r2SCAN + Boltzmann transport with a constant mean free path gives orthorhombic Sr2Pd in #62 (after r2SCAN structural relaxation, unit cell with b < a < c) (remark: not checked against measurements) a relative resistivity change in a transverse magnetic field (orbital effect, averaged over three axes, B times mean free path of 100 T nm) of 2.8 %, a relative resistivity change in a transverse magnetic field (orbital effect, averaged over three axes, B times mean free path of 1000 T nm) of 110 %, a longitudinal orbital magnetoresistance Δρ/ρ at Bℓ = 100 T nm, averaged over three axes of 0.64 % and a longitudinal orbital magnetoresistance Δρ/ρ at Bℓ = 1000 T nm, averaged over three axes of 9.6 %.
HSE06 + Boltzmann transport with a constant mean free path gives orthorhombic ZrCoP in #62 (after r2SCAN structural relaxation, unit cell with b < a < c) (remark: not checked against measurements; its Fermi surface is small, so slight doping could change this greatly) a relative resistivity change in a transverse magnetic field (orbital effect, averaged over three axes, B times mean free path of 100 T nm) of 4.0 %, a relative resistivity change in a transverse magnetic field (orbital effect, averaged over three axes, B times mean free path of 1000 T nm) of 160 %, a longitudinal orbital magnetoresistance Δρ/ρ at Bℓ = 100 T nm, averaged over three axes of 0.68 % and a longitudinal orbital magnetoresistance Δρ/ρ at Bℓ = 1000 T nm, averaged over three axes of 12 %.
HSE06 + Boltzmann transport with a constant mean free path gives Ca2N in R-3m (r2SCAN structure) (remark: not checked against measurements; without dispersion, so weakly bound layers or chains may lie too far apart) a relative resistivity change in a transverse magnetic field (orbital effect, averaged over three axes, B times mean free path of 100 T nm) of 0.16 %, a relative resistivity change in a transverse magnetic field (orbital effect, averaged over three axes, B times mean free path of 1000 T nm) of 13 %, a longitudinal orbital magnetoresistance Δρ/ρ at Bℓ = 100 T nm, averaged over three axes of 0.069 % and a longitudinal orbital magnetoresistance Δρ/ρ at Bℓ = 1000 T nm, averaged over three axes of 5.3 %.
r2SCAN + SOC + Boltzmann transport with a constant mean free path gives hexagonal Hf3Nb2Ga3 in #193 (crystal structure from r2SCAN) (remark: not checked against measurements) a relative resistivity change in a transverse magnetic field (orbital effect, averaged over three axes, B times mean free path of 100 T nm) of 2.9 %, a relative resistivity change in a transverse magnetic field (orbital effect, averaged over three axes, B times mean free path of 1000 T nm) of 61 %, a longitudinal orbital magnetoresistance Δρ/ρ at Bℓ = 100 T nm, averaged over three axes of 1.3 % and a longitudinal orbital magnetoresistance Δρ/ρ at Bℓ = 1000 T nm, averaged over three axes of 21 %.
LAK + Boltzmann transport with a constant mean free path gives orthorhombic Rh3Te2 in #63 (crystal structure from r2SCAN, cell edges a, c, b in order of increasing length) (remark: not checked against measurements) a relative resistivity change in a transverse magnetic field (orbital effect, averaged over three axes, B times mean free path of 100 T nm) of 3.0 %, a relative resistivity change in a transverse magnetic field (orbital effect, averaged over three axes, B times mean free path of 1000 T nm) of 51 %, a longitudinal orbital magnetoresistance Δρ/ρ at Bℓ = 100 T nm, averaged over three axes of 1.7 % and a longitudinal orbital magnetoresistance Δρ/ρ at Bℓ = 1000 T nm, averaged over three axes of 24 %.
HSE06 + Boltzmann transport with a constant mean free path gives tetragonal lanthanum aluminum germanide in #109 (crystal structure from r2SCAN) (remark: not checked against measurements; its Fermi surface is small, so slight doping could change this greatly; this method found a gap on its coarse mesh, which may be false) a relative resistivity change in a transverse magnetic field (orbital effect, averaged over three axes, B times mean free path of 100 T nm) of 14 %, a relative resistivity change in a transverse magnetic field (orbital effect, averaged over three axes, B times mean free path of 1000 T nm) of 380 %, a longitudinal orbital magnetoresistance Δρ/ρ at Bℓ = 100 T nm, averaged over three axes of 3.0 % and a longitudinal orbital magnetoresistance Δρ/ρ at Bℓ = 1000 T nm, averaged over three axes of 22 %.
LAK + Boltzmann transport with a constant mean free path predicts that orthorhombic Ba2Cu3P4 in #72 (r2SCAN cell and atomic positions, with b > a > c) (remark: not checked against measurements) has a relative resistivity change in a transverse magnetic field (orbital effect, averaged over three axes, B times mean free path of 100 T nm) of 1.0 %, a relative resistivity change in a transverse magnetic field (orbital effect, averaged over three axes, B times mean free path of 1000 T nm) of 24 %, a longitudinal orbital magnetoresistance Δρ/ρ at Bℓ = 100 T nm, averaged over three axes of 0.23 % and a longitudinal orbital magnetoresistance Δρ/ρ at Bℓ = 1000 T nm, averaged over three axes of 7.0 %.
r2SCAN + Boltzmann transport with a constant mean free path gives hexagonal TiRuP in #189 (crystal structure from r2SCAN) (remark: not checked against measurements) a relative resistivity change in a transverse magnetic field (orbital effect, averaged over three axes, B times mean free path of 100 T nm) of 2.4 %, a relative resistivity change in a transverse magnetic field (orbital effect, averaged over three axes, B times mean free path of 1000 T nm) of 56 %, a longitudinal orbital magnetoresistance Δρ/ρ at Bℓ = 100 T nm, averaged over three axes of 1.1 % and a longitudinal orbital magnetoresistance Δρ/ρ at Bℓ = 1000 T nm, averaged over three axes of 25 %.
HSE06 + Boltzmann transport with a constant mean free path gives hexagonal LiPt in #187 (crystal structure from r2SCAN) (remark: not checked against measurements) a relative resistivity change in a transverse magnetic field (orbital effect, averaged over three axes, B times mean free path of 100 T nm) of 0.41 %, a relative resistivity change in a transverse magnetic field (orbital effect, averaged over three axes, B times mean free path of 1000 T nm) of 15 %, a longitudinal orbital magnetoresistance Δρ/ρ at Bℓ = 100 T nm, averaged over three axes of 0.011 % and a longitudinal orbital magnetoresistance Δρ/ρ at Bℓ = 1000 T nm, averaged over three axes of 0.34 %.
PBEsol + Boltzmann transport with a constant mean free path gives BaPb3 in R-3m (r2SCAN structure) (remark: not checked against measurements) a relative resistivity change in a transverse magnetic field (orbital effect, averaged over three axes, B times mean free path of 100 T nm) of 7.5 %, a relative resistivity change in a transverse magnetic field (orbital effect, averaged over three axes, B times mean free path of 1000 T nm) of 140 %, a longitudinal orbital magnetoresistance Δρ/ρ at Bℓ = 100 T nm, averaged over three axes of 3.8 % and a longitudinal orbital magnetoresistance Δρ/ρ at Bℓ = 1000 T nm, averaged over three axes of 48 %.
r2SCAN + Boltzmann transport with a constant mean free path predicts that trigonal Au3In2 in #164 (crystal structure from r2SCAN) (remark: not checked against measurements; the lattice has imaginary phonons at 295 K in one or more functionals) has a relative resistivity change in a transverse magnetic field (orbital effect, averaged over three axes, B times mean free path of 100 T nm) of 1.7 %, a relative resistivity change in a transverse magnetic field (orbital effect, averaged over three axes, B times mean free path of 1000 T nm) of 49 %, a longitudinal orbital magnetoresistance Δρ/ρ at Bℓ = 100 T nm, averaged over three axes of 0.98 % and a longitudinal orbital magnetoresistance Δρ/ρ at Bℓ = 1000 T nm, averaged over three axes of 21 %.
LAK + Boltzmann transport with a constant mean free path predicts that Sr3Ge2N2 in P21/m (r2SCAN structure, axes b < a < c) (remark: not checked against measurements) has a relative resistivity change in a transverse magnetic field (orbital effect, averaged over three axes, B times mean free path of 100 T nm) of 1.3 %, a relative resistivity change in a transverse magnetic field (orbital effect, averaged over three axes, B times mean free path of 1000 T nm) of 70 %, a longitudinal orbital magnetoresistance Δρ/ρ at Bℓ = 100 T nm, averaged over three axes of 1.1 % and a longitudinal orbital magnetoresistance Δρ/ρ at Bℓ = 1000 T nm, averaged over three axes of 58 %.
PBEsol + Boltzmann transport with a constant mean free path predicts that HfNiP in Pnma (r2SCAN structure, axes b < a < c) (remark: not checked against measurements) has a relative resistivity change in a transverse magnetic field (orbital effect, averaged over three axes, B times mean free path of 100 T nm) of 2.4 %, a relative resistivity change in a transverse magnetic field (orbital effect, averaged over three axes, B times mean free path of 1000 T nm) of 53 %, a longitudinal orbital magnetoresistance Δρ/ρ at Bℓ = 100 T nm, averaged over three axes of 1.5 % and a longitudinal orbital magnetoresistance Δρ/ρ at Bℓ = 1000 T nm, averaged over three axes of 29 %.
LAK + Boltzmann transport with a constant mean free path gives hexagonal ScBe5 in #191 (crystal structure from r2SCAN) (remark: not checked against measurements) a relative resistivity change in a transverse magnetic field (orbital effect, averaged over three axes, B times mean free path of 100 T nm) of 1.5 %, a relative resistivity change in a transverse magnetic field (orbital effect, averaged over three axes, B times mean free path of 1000 T nm) of 34 %, a longitudinal orbital magnetoresistance Δρ/ρ at Bℓ = 100 T nm, averaged over three axes of 0.63 % and a longitudinal orbital magnetoresistance Δρ/ρ at Bℓ = 1000 T nm, averaged over three axes of 14 %.
r2SCAN + Boltzmann transport with a constant mean free path predicts that orthorhombic Pt2Ga in #51 (structure optimized with r2SCAN, axes chosen so that a > c > b) (remark: not checked against measurements) has a relative resistivity change in a transverse magnetic field (orbital effect, averaged over three axes, B times mean free path of 100 T nm) of 2.6 %, a relative resistivity change in a transverse magnetic field (orbital effect, averaged over three axes, B times mean free path of 1000 T nm) of 74 %, a longitudinal orbital magnetoresistance Δρ/ρ at Bℓ = 100 T nm, averaged over three axes of 0.81 % and a longitudinal orbital magnetoresistance Δρ/ρ at Bℓ = 1000 T nm, averaged over three axes of 9.1 %.
HSE06 + Boltzmann transport with a constant mean free path gives MoSi2-type Zr2Pd (crystal structure from r2SCAN) (remark: not checked against measurements) a relative resistivity change in a transverse magnetic field (orbital effect, averaged over three axes, B times mean free path of 100 T nm) of 0.56 %, a relative resistivity change in a transverse magnetic field (orbital effect, averaged over three axes, B times mean free path of 1000 T nm) of 24 %, a longitudinal orbital magnetoresistance Δρ/ρ at Bℓ = 100 T nm, averaged over three axes of 0.29 % and a longitudinal orbital magnetoresistance Δρ/ρ at Bℓ = 1000 T nm, averaged over three axes of 12 %.
LAK + Boltzmann transport with a constant mean free path predicts that Ba3Hg10In in Immm (r2SCAN structure, axes a < b < c) (remark: not checked against measurements) has a relative resistivity change in a transverse magnetic field (orbital effect, averaged over three axes, B times mean free path of 100 T nm) of 6.0 %, a relative resistivity change in a transverse magnetic field (orbital effect, averaged over three axes, B times mean free path of 1000 T nm) of 130 %, a longitudinal orbital magnetoresistance Δρ/ρ at Bℓ = 100 T nm, averaged over three axes of 3.3 % and a longitudinal orbital magnetoresistance Δρ/ρ at Bℓ = 1000 T nm, averaged over three axes of 40 %.
HSE06 + Boltzmann transport with a constant mean free path predicts that rhombohedral Zr3O in #167 (crystal structure from r2SCAN) (remark: not checked against measurements) has a relative resistivity change in a transverse magnetic field (orbital effect, averaged over three axes, B times mean free path of 100 T nm) of 2.7 %, a relative resistivity change in a transverse magnetic field (orbital effect, averaged over three axes, B times mean free path of 1000 T nm) of 63 %, a longitudinal orbital magnetoresistance Δρ/ρ at Bℓ = 100 T nm, averaged over three axes of 1.0 % and a longitudinal orbital magnetoresistance Δρ/ρ at Bℓ = 1000 T nm, averaged over three axes of 11 %.
PBEsol + Boltzmann transport with a constant mean free path predicts that hexagonal BaAu2 in #191 (crystal structure from r2SCAN) (remark: not checked against measurements) has a relative resistivity change in a transverse magnetic field (orbital effect, averaged over three axes, B times mean free path of 100 T nm) of 1.2 %, a relative resistivity change in a transverse magnetic field (orbital effect, averaged over three axes, B times mean free path of 1000 T nm) of 42 %, a longitudinal orbital magnetoresistance Δρ/ρ at Bℓ = 100 T nm, averaged over three axes of 0.77 % and a longitudinal orbital magnetoresistance Δρ/ρ at Bℓ = 1000 T nm, averaged over three axes of 12 %.
LAK + Boltzmann transport with a constant mean free path predicts that LuNiGa in Pnma (r2SCAN structure, axes b < a < c) (remark: not checked against measurements) has a relative resistivity change in a transverse magnetic field (orbital effect, averaged over three axes, B times mean free path of 100 T nm) of 2.1 %, a relative resistivity change in a transverse magnetic field (orbital effect, averaged over three axes, B times mean free path of 1000 T nm) of 45 %, a longitudinal orbital magnetoresistance Δρ/ρ at Bℓ = 100 T nm, averaged over three axes of 1.2 % and a longitudinal orbital magnetoresistance Δρ/ρ at Bℓ = 1000 T nm, averaged over three axes of 22 %.
HSE06 + Boltzmann transport with a constant mean free path gives Li3Ga2 in R-3m (r2SCAN structure) (remark: not checked against measurements) a relative resistivity change in a transverse magnetic field (orbital effect, averaged over three axes, B times mean free path of 100 T nm) of 0.93 %, a relative resistivity change in a transverse magnetic field (orbital effect, averaged over three axes, B times mean free path of 1000 T nm) of 18 %, a longitudinal orbital magnetoresistance Δρ/ρ at Bℓ = 100 T nm, averaged over three axes of 0.36 % and a longitudinal orbital magnetoresistance Δρ/ρ at Bℓ = 1000 T nm, averaged over three axes of 13 %.
LAK + Boltzmann transport with a constant mean free path predicts that hexagonal ScNiSn in #189 (crystal structure from r2SCAN) (remark: not checked against measurements) has a relative resistivity change in a transverse magnetic field (orbital effect, averaged over three axes, B times mean free path of 100 T nm) of 1.5 %, a relative resistivity change in a transverse magnetic field (orbital effect, averaged over three axes, B times mean free path of 1000 T nm) of 54 %, a longitudinal orbital magnetoresistance Δρ/ρ at Bℓ = 100 T nm, averaged over three axes of 0.65 % and a longitudinal orbital magnetoresistance Δρ/ρ at Bℓ = 1000 T nm, averaged over three axes of 23 %.
r2SCAN + Boltzmann transport with a constant mean free path gives tetragonal SrOs2P2 in #139 (crystal structure from r2SCAN) (remark: not checked against measurements) a relative resistivity change in a transverse magnetic field (orbital effect, averaged over three axes, B times mean free path of 100 T nm) of 0.39 %, a relative resistivity change in a transverse magnetic field (orbital effect, averaged over three axes, B times mean free path of 1000 T nm) of 21 %, a longitudinal orbital magnetoresistance Δρ/ρ at Bℓ = 100 T nm, averaged over three axes of 0.049 % and a longitudinal orbital magnetoresistance Δρ/ρ at Bℓ = 1000 T nm, averaged over three axes of 1.9 %.
r2SCAN + Boltzmann transport with a constant mean free path predicts that cubic Os3Sn7 in #229 (crystal structure from r2SCAN) (remark: not checked against measurements) has a relative resistivity change in a transverse magnetic field (orbital effect, averaged over three axes, B times mean free path of 100 T nm) of 5.5 %, a relative resistivity change in a transverse magnetic field (orbital effect, averaged over three axes, B times mean free path of 1000 T nm) of 130 %, a longitudinal orbital magnetoresistance Δρ/ρ at Bℓ = 100 T nm, averaged over three axes of 3.5 % and a longitudinal orbital magnetoresistance Δρ/ρ at Bℓ = 1000 T nm, averaged over three axes of 48 %.